First-principles data

With binary-encounter-Bethe (BEB) theory on G0W0 levels//ωB97X-D3(BJ), we obtain for gaseous SiCl2(NiPr2) (name: dichloro(diisopropylamido)silicon) (remark: not checked against measurements) a total electron impact ionisation cross-section at 50 eV of 28.3 Å², a total electron impact ionisation cross-section at 70 eV of 29.7 Å², a total electron impact ionisation cross-section at 100 eV of 28.6 Å², a total electron impact ionisation cross-section at 200 eV of 22.3 Å², a total electron impact ionisation cross-section at 500 eV of 12.8 Å² and a total electron impact ionisation cross-section at 1000 eV of 7.72 Å².
Calculations on gaseous Hf(NMe2)(OH)2 (name: (dimethylamido)dihydroxohafnium) with binary-encounter-Bethe (BEB) theory on G0W0 levels//ωB97X-D3(BJ) (remark: not checked against measurements) yield a total electron impact ionisation cross-section at 50 eV of 17.4 Å², a total electron impact ionisation cross-section at 70 eV of 18.4 Å², a total electron impact ionisation cross-section at 100 eV of 17.9 Å², a total electron impact ionisation cross-section at 200 eV of 14.4 Å², a total electron impact ionisation cross-section at 500 eV of 8.52 Å² and a total electron impact ionisation cross-section at 1000 eV of 5.19 Å².
With binary-encounter-Bethe (BEB) theory on G0W0 levels//ωB97X-D3(BJ), we obtain for gaseous Y(NH2)(NMe2)2 (name: amidobis(dimethylamido)yttrium) (remark: not checked against measurements) a total electron impact ionisation cross-section at 50 eV of 25.0 Å², a total electron impact ionisation cross-section at 70 eV of 26.2 Å², a total electron impact ionisation cross-section at 100 eV of 25.3 Å², a total electron impact ionisation cross-section at 200 eV of 19.9 Å², a total electron impact ionisation cross-section at 500 eV of 11.6 Å² and a total electron impact ionisation cross-section at 1000 eV of 7.02 Å².
Calculations on gaseous MgCp(NHMe) (name: (cyclopentadienyl)(methylamido)magnesium) with binary-encounter-Bethe (BEB) theory on G0W0 levels//ωB97X-D3(BJ) (remark: not checked against measurements) yield a total electron impact ionisation cross-section at 50 eV of 20.0 Å², a total electron impact ionisation cross-section at 70 eV of 20.8 Å², a total electron impact ionisation cross-section at 100 eV of 19.9 Å², a total electron impact ionisation cross-section at 200 eV of 15.5 Å², a total electron impact ionisation cross-section at 500 eV of 8.96 Å² and a total electron impact ionisation cross-section at 1000 eV of 5.39 Å².
Calculations on gaseous CoCp(PF3) (name: (cyclopentadienyl)(trifluorophosphine)cobalt) with binary-encounter-Bethe (BEB) theory on G0W0 levels//ωB97X-D3(BJ) (remark: not checked against measurements) yield a total electron impact ionisation cross-section at 50 eV of 19.1 Å², a total electron impact ionisation cross-section at 70 eV of 21.1 Å², a total electron impact ionisation cross-section at 100 eV of 21.5 Å², a total electron impact ionisation cross-section at 200 eV of 18.5 Å², a total electron impact ionisation cross-section at 500 eV of 11.8 Å² and a total electron impact ionisation cross-section at 1000 eV of 7.41 Å².
Calculations on gaseous Rh(EtCp)(C2H4)2 (name: (ethylcyclopentadienyl)bis(ethylene)rhodium) with binary-encounter-Bethe (BEB) theory on G0W0 levels//ωB97X-D3(BJ) (remark: not checked against measurements) yield a total electron impact ionisation cross-section at 50 eV of 36.2 Å², a total electron impact ionisation cross-section at 70 eV of 37.8 Å², a total electron impact ionisation cross-section at 100 eV of 36.4 Å², a total electron impact ionisation cross-section at 200 eV of 28.7 Å², a total electron impact ionisation cross-section at 500 eV of 16.8 Å² and a total electron impact ionisation cross-section at 1000 eV of 10.1 Å².
With binary-encounter-Bethe (BEB) theory on G0W0 levels//ωB97X-D3(BJ), we obtain for gaseous V(SiH3)3 (name: tris(silyl)vanadium) (remark: not checked against measurements) a total electron impact ionisation cross-section at 50 eV of 20.2 Å², a total electron impact ionisation cross-section at 70 eV of 20.2 Å², a total electron impact ionisation cross-section at 100 eV of 18.8 Å², a total electron impact ionisation cross-section at 200 eV of 14.1 Å², a total electron impact ionisation cross-section at 500 eV of 8.00 Å² and a total electron impact ionisation cross-section at 1000 eV of 4.78 Å².
Calculations on gaseous VMe (name: methylvanadium) with binary-encounter-Bethe (BEB) theory on G0W0 levels//ωB97X-D3(BJ) (remark: not checked against measurements) yield a total electron impact ionisation cross-section at 50 eV of 8.75 Å², a total electron impact ionisation cross-section at 70 eV of 8.96 Å², a total electron impact ionisation cross-section at 100 eV of 8.59 Å², a total electron impact ionisation cross-section at 200 eV of 6.82 Å², a total electron impact ionisation cross-section at 500 eV of 4.06 Å² and a total electron impact ionisation cross-section at 1000 eV of 2.48 Å².
With binary-encounter-Bethe (BEB) theory on G0W0 levels//ωB97X-D3(BJ), we obtain for gaseous LaI2 (name: lanthanum diiodide) (remark: not checked against measurements) a total electron impact ionisation cross-section at 50 eV of 19.0 Å², a total electron impact ionisation cross-section at 70 eV of 18.2 Å², a total electron impact ionisation cross-section at 100 eV of 16.4 Å², a total electron impact ionisation cross-section at 200 eV of 11.7 Å², a total electron impact ionisation cross-section at 500 eV of 6.35 Å² and a total electron impact ionisation cross-section at 1000 eV of 3.73 Å².
Calculations on gaseous Mg(iPr-amd)2 (name: bis(N,N'-diisopropylacetamidinato)magnesium) with binary-encounter-Bethe (BEB) theory on G0W0 levels//ωB97X-D3(BJ) (remark: not checked against measurements) yield a total electron impact ionisation cross-section at 50 eV of 55.7 Å², a total electron impact ionisation cross-section at 70 eV of 58.6 Å², a total electron impact ionisation cross-section at 100 eV of 56.7 Å², a total electron impact ionisation cross-section at 200 eV of 44.6 Å², a total electron impact ionisation cross-section at 500 eV of 25.9 Å² and a total electron impact ionisation cross-section at 1000 eV of 15.7 Å².
Calculations on gaseous Te(NH2)(OtBu) (name: amido(tert-butoxo)tellurium) with binary-encounter-Bethe (BEB) theory on Hartree-Fock orbitals with an ωB97M-V threshold (remark: not checked against measurements) yield a total electron impact ionisation cross-section at 50 eV of 17.9 Å², a total electron impact ionisation cross-section at 70 eV of 18.9 Å², a total electron impact ionisation cross-section at 100 eV of 18.4 Å², a total electron impact ionisation cross-section at 200 eV of 14.6 Å², a total electron impact ionisation cross-section at 500 eV of 8.53 Å² and a total electron impact ionisation cross-section at 1000 eV of 5.16 Å².
Calculations on gaseous Mg(thd) (name: (2,2,6,6-tetramethyl-3,5-heptanedionato)magnesium) with binary-encounter-Bethe (BEB) theory on G0W0 levels//ωB97X-D3(BJ) (remark: not checked against measurements) yield a total electron impact ionisation cross-section at 50 eV of 34.0 Å², a total electron impact ionisation cross-section at 70 eV of 35.8 Å², a total electron impact ionisation cross-section at 100 eV of 34.7 Å², a total electron impact ionisation cross-section at 200 eV of 27.5 Å², a total electron impact ionisation cross-section at 500 eV of 16.1 Å² and a total electron impact ionisation cross-section at 1000 eV of 9.73 Å².
With binary-encounter-Bethe (BEB) theory on G0W0 levels//ωB97X-D3(BJ), we obtain for gaseous Rh(allyl)2 (name: bis(allyl)rhodium) (remark: not checked against measurements) a total electron impact ionisation cross-section at 50 eV of 23.3 Å², a total electron impact ionisation cross-section at 70 eV of 24.3 Å², a total electron impact ionisation cross-section at 100 eV of 23.5 Å², a total electron impact ionisation cross-section at 200 eV of 18.5 Å², a total electron impact ionisation cross-section at 500 eV of 10.9 Å² and a total electron impact ionisation cross-section at 1000 eV of 6.58 Å².
Calculations on gaseous Ga(vinyl)2 (name: divinylgallium) with binary-encounter-Bethe (BEB) theory on G0W0 levels//ωB97X-D3(BJ) (remark: not checked against measurements) yield a total electron impact ionisation cross-section at 50 eV of 13.5 Å², a total electron impact ionisation cross-section at 70 eV of 14.0 Å², a total electron impact ionisation cross-section at 100 eV of 13.5 Å², a total electron impact ionisation cross-section at 200 eV of 10.8 Å², a total electron impact ionisation cross-section at 500 eV of 6.49 Å² and a total electron impact ionisation cross-section at 1000 eV of 4.03 Å².
Calculations on gaseous AlMe (name: methylaluminium) with binary-encounter-Bethe (BEB) theory on G0W0 levels//ωB97X-D3(BJ) (remark: not checked against measurements) yield a total electron impact ionisation cross-section at 50 eV of 7.44 Å², a total electron impact ionisation cross-section at 70 eV of 7.30 Å², a total electron impact ionisation cross-section at 100 eV of 6.68 Å², a total electron impact ionisation cross-section at 200 eV of 4.87 Å², a total electron impact ionisation cross-section at 500 eV of 2.68 Å² and a total electron impact ionisation cross-section at 1000 eV of 1.58 Å².
With binary-encounter-Bethe (BEB) theory on G0W0 levels//ωB97X-D3(BJ), we obtain for gaseous Zr(OEt)3 (name: triethoxozirconium) (remark: not checked against measurements) a total electron impact ionisation cross-section at 50 eV of 27.1 Å², a total electron impact ionisation cross-section at 70 eV of 28.8 Å², a total electron impact ionisation cross-section at 100 eV of 28.2 Å², a total electron impact ionisation cross-section at 200 eV of 22.7 Å², a total electron impact ionisation cross-section at 500 eV of 13.5 Å² and a total electron impact ionisation cross-section at 1000 eV of 8.19 Å².
With binary-encounter-Bethe (BEB) theory on G0W0 levels//ωB97X-D3(BJ), we obtain for gaseous SnEt (name: ethyltin) (remark: not checked against measurements) a total electron impact ionisation cross-section at 50 eV of 11.5 Å², a total electron impact ionisation cross-section at 70 eV of 11.4 Å², a total electron impact ionisation cross-section at 100 eV of 10.5 Å², a total electron impact ionisation cross-section at 200 eV of 7.75 Å², a total electron impact ionisation cross-section at 500 eV of 4.31 Å² and a total electron impact ionisation cross-section at 1000 eV of 2.56 Å².
With binary-encounter-Bethe (BEB) theory on G0W0 levels//ωB97X-D3(BJ), we obtain for gaseous Cu(nacnac)(NCMe) (name: (acetonitrile)(N,N'-dimethyl-2,4-pentanediiminato)copper) (remark: not checked against measurements) a total electron impact ionisation cross-section at 50 eV of 31.5 Å², a total electron impact ionisation cross-section at 70 eV of 33.9 Å², a total electron impact ionisation cross-section at 100 eV of 33.7 Å², a total electron impact ionisation cross-section at 200 eV of 28.0 Å², a total electron impact ionisation cross-section at 500 eV of 17.3 Å² and a total electron impact ionisation cross-section at 1000 eV of 10.7 Å².
With binary-encounter-Bethe (BEB) theory on Hartree-Fock orbitals with an ωB97M-V threshold, we obtain for gaseous ScH(iPr)2 (name: hydridodiisopropylscandium) (remark: not checked against measurements) a total electron impact ionisation cross-section at 50 eV of 20.1 Å², a total electron impact ionisation cross-section at 70 eV of 21.0 Å², a total electron impact ionisation cross-section at 100 eV of 20.3 Å², a total electron impact ionisation cross-section at 200 eV of 15.9 Å², a total electron impact ionisation cross-section at 500 eV of 9.23 Å² and a total electron impact ionisation cross-section at 1000 eV of 5.57 Å².
With binary-encounter-Bethe (BEB) theory on G0W0 levels//ωB97X-D3(BJ), we obtain for gaseous Rh(NH2)(chd) (name: amido(1,3-cyclohexadiene)rhodium) (remark: not checked against measurements) a total electron impact ionisation cross-section at 50 eV of 25.3 Å², a total electron impact ionisation cross-section at 70 eV of 26.5 Å², a total electron impact ionisation cross-section at 100 eV of 25.7 Å², a total electron impact ionisation cross-section at 200 eV of 20.4 Å², a total electron impact ionisation cross-section at 500 eV of 12.0 Å² and a total electron impact ionisation cross-section at 1000 eV of 7.27 Å².